DFT results

r²SCAN+rVV10 with HSE06 band edges run on C2/m CuAl (101̄)/R3̄m RbHoO₂ (101̄4) contact (remark: this method failed a lab check: a barrier's change between two metals on one substrate; 4f levels left out) finished: electron barrier = 0.941 eV, hole barrier = 4.12 eV
r²SCAN+rVV10 with HSE06 band edges run on As (0001)/ML SnSe₂ junction (remark: this method failed a lab check: a barrier's change between two contacts, against spectra) finished: electron barrier = 0.0601 eV, hole barrier = 1.37 eV
r²SCAN+rVV10 with HSE06 band edges run on Rh (110)/ML ZrSe₂ junction (remark: the sheet didn't stay whole; this method failed a lab check: a barrier's change between two contacts, against spectra) finished: electron barrier = 0.481 eV, hole barrier = 0.561 eV
r²SCAN+rVV10 with HSE06 band edges run on NiAl (110)/BaF₂ (110) stack finished: electron barrier = 2.78 eV
r²SCAN+rVV10 with HSE06 band edges run on Ag (111)/Na₂O (111) stack finished: electron barrier = 2.49 eV
r²SCAN+rVV10 with HSE06 band edges run on Mo(110) on Sc2O3(110) (bixbyite structure) finished: electron barrier = 1.45 eV
r²SCAN+rVV10 with HSE06 band edges run on P63/mmc Ti3SiC2(0001) on P-43m Cu3VS4(110) (remark: this method failed a lab check: a barrier's change between two metals on one substrate) finished: electron barrier = 0.474 eV, hole barrier = 1.53 eV
r²SCAN+rVV10 with HSE06 band edges run on Fm3̄m Al (111)/P3̄m1 Pr₂O₃ (0001) contact (remark: this method failed a lab check: a barrier's change between two metals on one substrate; 4f levels left out) finished: electron barrier = 1.58 eV, hole barrier = 3.61 eV
r²SCAN with HSE06 band edges run on RhSi on top of SiGe (001) finished: electron barrier = 0.841 eV, hole barrier = 0.193 eV
r²SCAN+rVV10 with HSE06 band edges run on Pm3̄m FeRh (110)/C2/m SrBi₂O₄ (100) contact (remark: this method failed a lab check: a barrier's change between two metals on one substrate) finished: electron barrier = 0.979 eV, hole barrier = 2.55 eV
r²SCAN+rVV10 with HSE06 band edges run on Cmcm ScGe (111)/Pnma GdScO₃ (100) contact, lattice match 2 (remark: this method failed a lab check: a barrier's change between two metals on one substrate; 4f levels left out) finished: electron barrier = 2.14 eV, hole barrier = 4.14 eV
r²SCAN+rVV10 with HSE06 band edges run on P6/mmm LaZn₅ (0001)/P2₁ Te₂O₅ (001) contact (remark: this method failed a lab check: a barrier's change between two metals on one substrate) finished: electron barrier = 0.284 eV, hole barrier = 3.05 eV